DFT results

formula; symmetry; case; method; remark; net spin magnetisation per cell [Bohr magnetons]; largest atomic spin magnetic moment [Bohr magnetons]
InO; I4/mmm; lead-for-indium substitution (Pb_{In}), 10% Pb; DFT-LDA; doubtful; 0.372; 0.156